Calculated properties

* hexagonal LaPtCu (No. 194): PBEsol, quasi-harmonic to first order direction-averaged linear CTE at 300 K from PBEsol 9.3 ×10⁻⁶ K⁻¹, linear thermal expansivity α averaged from 300 K to 1000 K using the PBEsol functional 9.6 ×10⁻⁶ K⁻¹, thermodynamic Gruneisen parameter γth from PBEsol at T = 300 K 1.28, (∂P/∂T)_V at 300 K from PBEsol 2.52 MPa/K
* orthorhombic Lu2HfO4S (No. 36): PBEsol, quasi-harmonic to first order direction-averaged linear CTE at 300 K from PBEsol 7.2 ×10⁻⁶ K⁻¹, linear thermal expansivity α averaged from 300 K to 1000 K using the PBEsol functional 8.4 ×10⁻⁶ K⁻¹, thermodynamic Gruneisen parameter γth from PBEsol at T = 300 K 1.32
* orthorhombic CaMg9O10 (No. 47): PBEsol, quasi-harmonic to first order direction-averaged linear CTE at 300 K from PBEsol 12.2 ×10⁻⁶ K⁻¹, linear thermal expansivity α averaged from 300 K to 1000 K using the PBEsol functional 14.4 ×10⁻⁶ K⁻¹, thermodynamic Gruneisen parameter γth from PBEsol at T = 300 K 1.64
* hexagonal ThPtGe (No. 186): PBEsol, quasi-harmonic to first order direction-averaged linear CTE at 300 K from PBEsol 9.0 ×10⁻⁶ K⁻¹, linear thermal expansivity α averaged from 300 K to 1000 K using the PBEsol functional 9.4 ×10⁻⁶ K⁻¹, thermodynamic Gruneisen parameter γth from PBEsol at T = 300 K 1.86, (∂P/∂T)_V at 300 K from PBEsol 3.54 MPa/K
* trigonal Sc2Ti2B5C (No. 164): PBEsol, quasi-harmonic to first order direction-averaged linear CTE at 300 K from PBEsol 5.2 ×10⁻⁶ K⁻¹, linear thermal expansivity α averaged from 300 K to 1000 K using the PBEsol functional 7.1 ×10⁻⁶ K⁻¹, thermodynamic Gruneisen parameter γth from PBEsol at T = 300 K 1.02, (∂P/∂T)_V at 300 K from PBEsol 2.66 MPa/K
* LuThPd2 (Amm2): PBEsol, quasi-harmonic to first order direction-averaged linear CTE at 300 K from PBEsol 9.5 ×10⁻⁶ K⁻¹, linear thermal expansivity α averaged from 300 K to 1000 K using the PBEsol functional 9.6 ×10⁻⁶ K⁻¹, thermodynamic Gruneisen parameter γth from PBEsol at T = 300 K 1.58
* monoclinic HfZrN3 (No. 12): PBEsol, quasi-harmonic to first order direction-averaged linear CTE at 300 K from PBEsol 7.3 ×10⁻⁶ K⁻¹, linear thermal expansivity α averaged from 300 K to 1000 K using the PBEsol functional 8.4 ×10⁻⁶ K⁻¹, thermodynamic Gruneisen parameter γth from PBEsol at T = 300 K 1.71
* trigonal Mg13TlPb5 (No. 156): PBEsol, quasi-harmonic to first order direction-averaged linear CTE at 300 K from PBEsol 23.3 ×10⁻⁶ K⁻¹, thermodynamic Gruneisen parameter γth from PBEsol at T = 300 K 1.65, (∂P/∂T)_V at 300 K from PBEsol 2.53 MPa/K
* cubic Lu3PS3 (No. 221): PBEsol, quasi-harmonic to first order direction-averaged linear CTE at 300 K from PBEsol 9.4 ×10⁻⁶ K⁻¹, linear thermal expansivity α averaged from 300 K to 1000 K using the PBEsol functional 9.9 ×10⁻⁶ K⁻¹, thermodynamic Gruneisen parameter γth from PBEsol at T = 300 K 1.36, (∂P/∂T)_V at 300 K from PBEsol 2.40 MPa/K
* cubic EuRhH3 (No. 221): PBEsol, quasi-harmonic to first order direction-averaged linear CTE at 300 K from PBEsol 8.8 ×10⁻⁶ K⁻¹, linear thermal expansivity α averaged from 300 K to 1000 K using the PBEsol functional 12.7 ×10⁻⁶ K⁻¹, thermodynamic Gruneisen parameter γth from PBEsol at T = 300 K 1.22
* hexagonal ordered Hf0.5Ti0.5B2 (No. 191): PBEsol, quasi-harmonic to first order direction-averaged linear CTE at 300 K from PBEsol 4.9 ×10⁻⁶ K⁻¹, linear thermal expansivity α averaged from 300 K to 1000 K using the PBEsol functional 6.8 ×10⁻⁶ K⁻¹, thermodynamic Gruneisen parameter γth from PBEsol at T = 300 K 1.34, (∂P/∂T)_V at 300 K from PBEsol 3.75 MPa/K
* LaPd2Al3 (C2/m): PBEsol, quasi-harmonic to first order direction-averaged linear CTE at 300 K from PBEsol 11.6 ×10⁻⁶ K⁻¹, linear thermal expansivity α averaged from 300 K to 1000 K using the PBEsol functional 12.3 ×10⁻⁶ K⁻¹, thermodynamic Gruneisen parameter γth from PBEsol at T = 300 K 1.70, (∂P/∂T)_V at 300 K from PBEsol 3.55 MPa/K
* PbFCl-type barium fluoroiodide: PBEsol, quasi-harmonic to first order direction-averaged linear CTE at 300 K from PBEsol 26.3 ×10⁻⁶ K⁻¹, thermodynamic Gruneisen parameter γth from PBEsol at T = 300 K 1.65, (∂P/∂T)_V at 300 K from PBEsol 2.36 MPa/K
* BeCN2 (I-4m2): PBEsol, quasi-harmonic to first order direction-averaged linear CTE at 300 K from PBEsol 4.0 ×10⁻⁶ K⁻¹, linear thermal expansivity α averaged from 300 K to 1000 K using the PBEsol functional 6.4 ×10⁻⁶ K⁻¹, thermodynamic Gruneisen parameter γth from PBEsol at T = 300 K 0.52, PBEsol linear CTE along a at 300 K 6.2 ×10⁻⁶ K⁻¹, PBEsol linear thermal expansion coefficient along the b axis at 300 K 6.2 ×10⁻⁶ K⁻¹, CTE ∥ c at 300 K (PBEsol) -0.3 ×10⁻⁶ K⁻¹
* monoclinic CASN (CaAlSiN3) (No. 9): PBEsol, quasi-harmonic to first order direction-averaged linear CTE at 300 K from PBEsol 4.2 ×10⁻⁶ K⁻¹, linear thermal expansivity α averaged from 300 K to 1000 K using the PBEsol functional 5.9 ×10⁻⁶ K⁻¹, thermodynamic Gruneisen parameter γth from PBEsol at T = 300 K 0.94